Computed values

Bi2Sb2Se3TeS2 (#6) | PET-MAD-S 1.6+D3(BJ) (machine-learned potential) | formation energy per atom: -0.34 eV per atom
rhombohedral LiNbO3 (#161), (11-20) surface plane, 10.3 Å thin film | DFT (PBEsol) | EA: 3.87 eV [expt.: LiNbO3 (R3c): electron affinity 1.5 eV]